First-principles data

Formula, Symmetry, Theory, Average Cs Bader charge [e], Average Pd Bader charge [e], Average O Bader charge [e]
Cs3PdO2, Pnnm, r2SCAN+rVV10, 0.77, 0.08, -1.19